1. MgGeN2 (P3m1), neutral magnesium vacancy, 36-atom cell, chemical potentials of the pure elements: PET-OMat-S+D3(BJ) (machine-learned potential) formation energy E_f 6.4 eV
2. PtPd5GeSi2 (P1), neutral germanium antisite on the palladium site (site 5 of 5), 27-atom cell, chemical potentials of the pure elements: WC (remark: doubtful: it includes the strain energy of another functional's geometry) formation energy E_f 1.8 eV
3. InGa4Sb5 (Cm), neutral Sb vacancy (site 2 of 5), 30-atom cell, from the pure elements: r2SCAN meta-GGA (remark: doubtful: it includes the strain energy of another functional's geometry) formation energy E_f 3.1 eV
4. Ga3AlN4 (P-43m), neutral aluminum antisite on the gallium site, 32-atom cell, chemical potentials of the pure elements: DFT (PBEsol) formation energy E_f -1.7 eV
5. In3Ga5N8 (P3m1), neutral indium antisite on the gallium site (site 5 of 5), 48-atom cell, chemical potentials of the pure elements: PET-OMat-S+D3(BJ) (machine-learned potential) formation energy E_f 1.0 eV
6. WMoCuAl5 (P4/mmm), neutral W-on-Al antisite (next to 8 Al and 4 W), 32-atom cell, from the pure elements: DFT-LDA (remark: doubtful: it includes the strain energy of another functional's geometry) formation energy E_f 1.5 eV
7. Al2PSb (P-4m2), neutral Al-on-P antisite, 32-atom cell, from the pure elements: rSCAN (remark: doubtful: it includes the strain energy of another functional's geometry) formation energy E_f 3.2 eV
8. MgZnO2 (R-3m), neutral zinc vacancy, 32-atom cell, chemical potentials of the pure elements: DFT-LDA (remark: doubtful: it includes the strain energy of another functional's geometry) formation energy E_f 5.9 eV
9. TaNiSi (F-43m), neutral silicon vacancy, 24-atom cell, chemical potentials of the pure elements: PET-OMat-S (machine-learned potential) formation energy E_f 1.7 eV
10. Ta2O5 (Cmmm), neutral oxygen vacancy (site 1 of 3), tantalum-rich, 28 atoms/cell: r2SCAN meta-GGA formation energy E_f 1.9 eV
11. RuNi (R-3m), neutral nickel vacancy, nickel-rich, 32 atoms/cell: DFT (PBEsol) formation energy E_f 2.0 eV
12. Bi2Sb2SeTe5, neutral tellurium antisite on the bismuth site in a sheet, 20-atom cell, chemical potentials of the pure elements: PET-OMat-S (machine-learned potential) formation energy E_f 1.1 eV
13. W2SeTe3 (Pm), neutral hydrogen interstitial, 24-atom cell, chemical potentials of the pure elements: PET-OMat-S (machine-learned potential) (remark: doubtful: it includes the strain energy of another functional's geometry) formation energy E_f 0.5 eV
14. BeTa2 (I4/mcm), neutral beryllium vacancy, tantalum-rich, 24 atoms/cell: PET-OMAD-S (machine-learned potential) formation energy E_f 1.6 eV
15. In4Te2SeS (P3m1), neutral sulfur antisite on the selenium site, 32-atom cell, chemical potentials of the pure elements: PBE+D3(BJ) (remark: doubtful) formation energy E_f -0.1 eV
16. MoSSe (P3m1), neutral selenium vacancy (site 3 of 4), 36-atom cell, chemical potentials of the pure elements: SevenNet-l3i5+D3(BJ) (machine-learned potential) formation energy E_f 2.3 eV
17. Zr6CN3 (R3), neutral nitrogen vacancy (site 1 of 3), 30-atom cell, chemical potentials of the pure elements: MACE-MPA-0 (machine-learned potential) formation energy E_f 3.6 eV
18. hexagonal Na3Bi (P63/mmc), neutral Bi interstitial, 24-atom cell, Bi-rich: r²SCAN+D4 (remark: doubtful: it includes the strain energy of another functional's geometry) formation energy E_f 0.6 eV
19. Heusler Co2MnGa, neutral manganese antisite on the cobalt site, 32-atom cell, chemical potentials of the pure elements: DFT (PBEsol) (remark: doubtful) formation energy E_f 0.1 eV
20. In3Al2P2As3 (Cm), neutral indium antisite on the aluminum site (next to 3 As and 1 P), 30-atom cell, chemical potentials of the pure elements: MACE-MPA-0 (machine-learned potential) formation energy E_f 0.5 eV
21. Al2TeSe, neutral tellurium vacancy in a sheet, 36-atom cell, chemical potentials of the pure elements: DFT-LDA (remark: doubtful: it includes the strain energy of another functional's geometry) formation energy E_f 2.2 eV
22. HfTiN2 (P4/mmm), neutral N vacancy (next to 4 Hf and 2 Ti), 32-atom cell, from the pure elements: PET-OMat-S (machine-learned potential) formation energy E_f 3.5 eV
23. GaAl4 (P-1), neutral gallium vacancy, aluminum-rich, 35 atoms/cell: DFT (PBEsol) formation energy E_f 0.6 eV
24. Sc4AlN5 (C2/m), neutral nitrogen self-interstitial, 30-atom cell, chemical potentials of the pure elements: DFT-LDA (remark: doubtful: it includes the strain energy of another functional's geometry) formation energy E_f 2.1 eV
25. PbSnSe2 (R-3m), neutral selenium self-interstitial, 28-atom cell, chemical potentials of the pure elements: MACE-MPA-0 (machine-learned potential) formation energy E_f 1.4 eV
26. Pt (Fm-3m), neutral platinum self-interstitial, 27-atom cell, chemical potentials of the pure elements: GFN1-xTB (tight binding) formation energy E_f 3.5 eV
27. HfTi5N6 (P2/m), neutral titanium vacancy (site 3 of 3), 24-atom cell, chemical potentials of the pure elements: r2SCAN meta-GGA formation energy E_f 3.0 eV
28. IrCu (P-6m2), neutral iridium vacancy, copper-rich, 36 atoms/cell: DFT (PBEsol) formation energy E_f 2.0 eV
29. BiSb3SeTe5 (Cm), neutral antimony antisite on the tellurium site (site 2 of 5), 30-atom cell, chemical potentials of the pure elements: PET-OMAD-S+D3(BJ) (machine-learned potential) formation energy E_f 0.4 eV
30. B3 BeSe, neutral lithium interstitial, beryllium-rich, 32 atoms/cell: PBEsol+D3 (remark: doubtful: it includes the strain energy of another functional's geometry) formation energy E_f 1.3 eV
31. AuGaGeSe4 (I-4), neutral germanium antisite on the selenium site, 35-atom cell, chemical potentials of the pure elements: DFT (PBE) formation energy E_f 1.5 eV
32. Si2GeC (P-4m2), neutral silicon antisite on the germanium site, 32-atom cell, chemical potentials of the pure elements: SevenNet-0 (machine-learned potential) (remark: doubtful: it relaxed to a cell whose proportions differ from the given one's by over 8%) formation energy E_f 0.2 eV